Simulation summary

Compound  Symmetry  Case  Functional  Remark  Result  experimental value
half-Heusler YNiBi  F-43m  -  PET-OMat-S (machine-learned potential)  -  isotropic shear modulus μ (Hill approximation) 51.52 GPa; modulus of elasticity (Hill average) 127.6 GPa; C$_{11}$ 164.4 GPa; C$_{12}$ 39.96 GPa; C$_{44}$ 45.39 GPa; Poisson's ratio from the Hill-averaged bulk and shear moduli 0.239  -
BN  P63/mmc  +3.6% biaxial strain in the (0001) plane  DFT (PBEsol)  doubtful  directionally averaged hole effective mass (harmonic mean) 1.178 m_e  -
WMoN$_2$  P-6m2  ordered P-6m2 structure with 12% unlike-atom pairs  DFT (PBEsol)  -  mean atomic volume 9.9 Å³ per atom  -
Ta3SiGe4  P-43m  -  PET-OMat-S (machine-learned potential)  -  enthalpy of formation 0.86 eV/atom  -
GaAl$_3$O$_6$  R-3  -  SevenNet-l3i5 (machine-learned potential)  -  C$_{44}$ 77.20 GPa; Poisson's ratio from the Hill-averaged bulk and shear moduli 0.245; longitudinal sound velocity v$_l$ (polycrystalline) 8.667 km/s; transverse sound velocity v$_t$ of the polycrystalline aggregate 5.037 km/s; Debye temperature from elastic constants 783.5 K  -
TlSe-type InGaSe$_2$  -  biaxial ε$_∥$ = -4.5%, (100) plane  PET-OMAD-S (machine-learned potential)  -  mean atomic volume 23.4 Å³ per atom  -
Sc$_3$InAlN$_5$  R3m  -  SevenNet-0 (machine-learned potential)  -  mean atomic volume 11.1 Å³ per atom  -
SnO$_2$  P6$_2$22  -  HSE06+D3(BJ)-ATM  -  computed E$_g$ 3.73 eV  SnO2 (rutile, P42/mnm): band gap 3.59 eV